Compound  Space group  System  Theory  Remark  Result
amorphous InGaZnO4 of low density (4.75 g/cm³)  -  O atom (bonded to 1 In and 2 Ga at 1.85 to 2.23 Å), defect-free, quenched sample 7  r²SCAN with semicore states  such values missed their lab check; a learned potential made the glass  ¹⁷O NMR quadrupolar coupling parameter C_Q 4.99 MHz
amorphous SiO2 surface with 4.1 OH groups per nm²  -  band of the symmetric C-H stretch of CH3 bonded to Si (2 modes per cell) at the reacting site before the step O-H* + O-SiMe2(NMe2)* → (O)2SiMe2* + HNMe2 (earlier: SiMe2(NMe2)2 binds at O-H and loses NMe2 as HNMe2), slab model with a cell area of 1.5 nm²  rev-vdW-DF2  such values missed their lab check in r2SCAN+rVV10; one small patch, and a learned potential made the glass  harmonic vibrational frequency (intensity-weighted average) 2940 cm⁻¹
monoclinic HfO2  P21/c  H_{i}-F_{O}, charge 0, at a 3-fold site of O, C1 symmetry, local vibrational mode: the 3rd highest of 3  RPBE at r²SCAN's lattice  -  ω_harm 970 cm⁻¹
Si  P63/mmc  As_Si at the (0001) I3 (T2) stacking fault, charge q = +1, vs. the same site in the bulk crystal  PBEsol on rescaled r²SCAN geometries (VASP)  not checked against measurements  site energy ΔE in a hexagonal (ABA) stacking environment, 1.2 Å from the central plane of the planar defect -0.023 eV; relative energy of the site with local cubic stacking at a distance of 2.0 Å from the middle of the fault 0.010 eV
ZrCp(NMe2)3 adsorbed on Ru(0001), with a quarter layer of O in hcp hollows (2×2)  -  non-dissociative adsorption, θ = 0.99 nm⁻²  rev-vdW-DF2  -  shortest bond from adsorbate Zr to surface O 2.21 Å
beta-Si3N4  -  C_{Si} center  DD-RSH-CAM  a charge may not be stable; the carriers may be the host's own  charge-state transition level (2+/+) referenced to the VBM 0.17 eV; charge-state transition level (2+/+) under the CBM 6.71 eV